Calculated properties

optB88-vdW//rev-vdW-DF2 predicts that the reaction CoH(PF3)4* → CoH(PF3)3* + PF3* on Si-terminated CoSi2(111) precovered with 5.4 Cl per nm² (1.49 nm² cell) (remark: the same calculation in rev-vdW-DF2 missed its lab check on clean surfaces' barriers; the barrier may be too high, as the path starts above the reactants' lowest state; only an estimate, as no saddle converged) has an intrinsic activation energy of the surface step, from the adsorbed reactant of 1.93 eV, a transition-state energy relative to the gas-phase reactant of 0.91 eV and a coverage-induced shift of the transition-state energy from its clean-surface value, both relative to the gas phase of 0.11 eV.
r2SCAN+rVV10//rev-vdW-DF2 gives the decomposition of surface-bound MoO₂Br₂ to surface-bound MoO₂Br and Br on Mo(110) with 23.2 coadsorbed B atoms per nm² (1.12 nm² cell) (remark: the same calculation in rev-vdW-DF2 missed its lab check on clean surfaces' barriers; a ligand has nearly left the adsorbed molecule; the saddle has no imaginary mode on a rigid slab) an intrinsic activation energy of the surface step, from the adsorbed reactant of 0.07 eV.
RPBE//rev-vdW-DF2 predicts that the splitting of an adsorbed C₂H₄ molecule into 2 CH₂ adspecies on Rh(100) has an intrinsic activation energy of the surface step, from the adsorbed reactant of 1.29 eV and a transition-state energy relative to the gas-phase reactant of 0.63 eV.
r2SCAN+rVV10//rev-vdW-DF2 predicts that the elementary step Al(dmap)(CH₃)* → Al(CH₃)* + dmap* on NiAl(100) (Al termination) (dmap: 1-dimethylamino-2-propoxide) (remark: the same calculation in rev-vdW-DF2 missed its lab check; the barrier may be far too high, as the path may not begin at the reactant's lowest pose; DFT didn't follow the whole path) has an intrinsic activation energy of the surface step, from the adsorbed reactant of 0.64 eV.
optB88-vdW//rev-vdW-DF2 predicts that the reaction vtms* → Si(CH3)2(CHCH2)* + CH3* on Al/Cu-terminated θ-CuAl2(101) (vtms: vinyltrimethylsilane, SiC5H12) (remark: the same calculation in rev-vdW-DF2 missed its lab check) has an intrinsic activation energy of the surface step, from the adsorbed reactant of 1.55 eV and a transition-state energy relative to the gas-phase reactant of 0.57 eV.
r2SCAN+rVV10//rev-vdW-DF2 gives the elementary step SiH₂F₂* + * → SiH₂F* + F* on Mo₅Si₃(110) with Si termination (remark: the same calculation in rev-vdW-DF2 missed its lab check; it probably has a faster way to split) an intrinsic activation energy of the surface step, from the adsorbed reactant of 1.50 eV and a transition-state energy relative to the gas-phase reactant of 0.11 eV.
RPBE//rev-vdW-DF2 predicts that the reaction cyclo[CH2CH2CHCHCH]* → CpH* + H* on Al-terminated D023-ZrAl3(110) has an intrinsic activation energy of the surface step, from the adsorbed reactant of 1.26 eV.
r2SCAN+rVV10//rev-vdW-DF2 predicts that SiHN(C(CH₃)(NCH₃))(CH₃)(ads) → Me-amd(ads) + SiH(ads) on NiSi(010) with Ni/Si termination (axes b < a < c) (Me-amd: N,N'-dimethylacetamidinate) (remark: the same calculation in rev-vdW-DF2 missed its lab check) has an intrinsic activation energy of the surface step, from the adsorbed reactant of 0.51 eV.
rev-vdW-DF2 gives the reaction NH3* → NH2* + H* on Ir(111) precovered with 7.8 CO per nm² (1.03 nm² cell) (remark: this method missed its lab check on clean surfaces' barriers; the layer rearranges into a higher form than its reference, and a lower one may exist) an intrinsic activation energy of the surface step, from the adsorbed reactant of 1.39 eV, a transition-state energy relative to the separately adsorbed products of 1.01 eV, a transition-state energy relative to the gas-phase reactant of 0.48 eV and a coverage-induced shift of the transition-state energy from its clean-surface value, both relative to the gas phase of 0.46 eV.
optB88-vdW//rev-vdW-DF2 gives the dissociation of Ru(CO)₅* into Ru(CO)₄* and CO* on the Ru(0001) surface precovered with CO at 7.5 nm⁻² (1.59 nm² cell) (remark: the same calculation in rev-vdW-DF2 missed its lab check on clean surfaces' barriers; a ligand is bound by another atom than usual; an adsorbed state may be short-lived; the saddle has no imaginary mode on a rigid slab) an intrinsic activation energy of the surface step, from the adsorbed reactant of 0.29 eV.
optB88-vdW//rev-vdW-DF2 gives *RuCl₂(CO)₃ decomposition to *RuCl₂(CO)₂ + *CO over the Al-terminated (100) facet of RuAl already covered by 13.0 H adatoms per nm² (1.07 nm² cell) (remark: the same calculation in rev-vdW-DF2 missed its lab check on clean surfaces' barriers; the layer rearranges into a higher form than its reference, and a lower one may exist; it may split as it lands; the barrier may be too high, as the path starts above the reactants' lowest state) an intrinsic activation energy of the surface step, from the adsorbed reactant of 0.74 eV.
RPBE//rev-vdW-DF2 predicts that the surface reaction cyclo[CH₂CH₂CH₂CH₂CH₂]* -> cyclo[CH₂CH₂CH₂CH₂CH]* + H* on the (001) face of η2-CuAl, Al/Cu-terminated, in the b < c < a setting (remark: the reactant is unbound in this method, so this means little) has an intrinsic activation energy of the surface step, from the adsorbed reactant of 1.45 eV.
rev-vdW-DF2 gives cleavage of RhCl(CO)₂* into Rh(CO)₂* and Cl* on RhAl(110) with Al/Rh termination and 5.9 preadsorbed Cl per nm² (1.01 nm² cell) (remark: this method missed its lab check on clean surfaces' barriers; an adsorbed state may be short-lived; the saddle has no imaginary mode on a rigid slab; the top lies below the separated reactants or products) an intrinsic activation energy of the surface step, from the adsorbed reactant of -0.03 eV.
rev-vdW-DF2 gives the reaction Hf(HN(CH3)2)Cp(NH)* → HfCp(NH)* + HN(CH3)2* on Hf/N-terminated HfN(100) (remark: this method missed its lab check) an intrinsic activation energy of the surface step, from the adsorbed reactant of 0.15 eV.
r2SCAN+rVV10//rev-vdW-DF2 predicts that the reaction Rh(CH2CHCH2)* → Rh* + CH2CHCH2* on Si-terminated MnP-type RhSi(011) (axes b < a < c) precovered with 15.2 Si per nm² (1.58 nm² cell) (remark: the same calculation in rev-vdW-DF2 missed its lab check on clean surfaces' barriers; the saddle has no imaginary mode on a rigid slab; the surface itself rearranges) has an intrinsic activation energy of the surface step, from the adsorbed reactant of 0.82 eV and a transition-state energy relative to the separately adsorbed products of 0.91 eV.
r2SCAN+rVV10//rev-vdW-DF2 predicts that the elementary step SiCl₂N(CH₃)₂* → N(CH₃)₂* + SiCl₂* over Mo/Si-terminated MoSi₂(110) (tetragonal phase) (remark: the same calculation in rev-vdW-DF2 missed its lab check) has an intrinsic activation energy of the surface step, from the adsorbed reactant of 1.12 eV.
optB88-vdW//rev-vdW-DF2 gives the reaction Sc(Me-amd)Cp2* → Sc(CH3NC(CH3)NCH2)Cp2* + H* on Sc/Si-terminated ScSi(010) (axes c < a < b) (Me-amd: N,N'-dimethylacetamidinate) (remark: the same calculation in rev-vdW-DF2 missed its lab check; an adsorbate's ring lies on the surface, and has nearly left its metal; further bonds break past the saddle) an intrinsic activation energy of the surface step, from the adsorbed reactant of 1.07 eV.
RPBE//rev-vdW-DF2 gives the reaction SiH3N(CH3)2* → N(CH3)2* + SiH3* on Si-terminated PtSi(011) (axes b < a < c) precovered with 5.1 F per nm² (1.58 nm² cell) (remark: the surface itself rearranges; the layer rearranges into a higher form than its reference, and a lower one may exist) an intrinsic activation energy of the surface step, from the adsorbed reactant of 1.51 eV.
rev-vdW-DF2 gives CH₃N(CH₂)CH₂(ads) → CH₂N(CH₂)CH₂(ads) + H(ads) on the Pt(111) surface (remark: this method missed its lab check) an intrinsic activation energy of the surface step, from the adsorbed reactant of 0.68 eV.
RPBE//rev-vdW-DF2 predicts that the reaction CH4* → CH3* + H* on Si-terminated NbSi2(10-12) precovered with 7.8 CH3 per nm² (1.53 nm² cell) (remark: the surface itself rearranges; may include a further rebuilding of the surface) has an intrinsic activation energy of the surface step, from the adsorbed reactant of 1.58 eV, a transition-state energy relative to the gas-phase reactant of 1.67 eV and a coverage-induced shift of the transition-state energy from its clean-surface value, both relative to the gas phase of 0.23 eV.
RPBE//rev-vdW-DF2 gives Si₃H₈* → SiH₃SiH₂SiH₂* + H* on Co/Si-terminated CoSi(100) with 3.4 preadsorbed CO per nm² (1.17 nm² cell) (remark: it may split as it lands; the top lies below the separated reactants or products) an intrinsic activation energy of the surface step, from the adsorbed reactant of -0.01 eV.
optB88-vdW//rev-vdW-DF2 gives the elementary step CH₃NH₂* + * → CH₃NH* + H* on Ni₂Al₃(101̄1) with Al termination (remark: the same calculation in rev-vdW-DF2 missed its lab check) an intrinsic activation energy of the surface step, from the adsorbed reactant of 0.77 eV and a transition-state energy relative to the gas-phase reactant of -0.55 eV.